{"compound": "dried amorphous SiO2, with strained, exposed Si and 1.4 free OH per nm²", "system": "surface O atom (bonded to Si, and to C of the adsorbate; 1.8 Å below the adsorbate-free surface's top heavy atom) beside reacted CF2 (inserted into a surface Si-O bond), coverage 0.69 per nm²", "method": "r2SCAN+rVV10", "remark": "one small patch, and a learned potential made the glass; the surface is metastable, as it has a lower form; other products may be lower", "oxygen–silicon bond length [Å]": 1.64, "substrate–adsorbate bond distance d(O–C) [Å]": 1.37}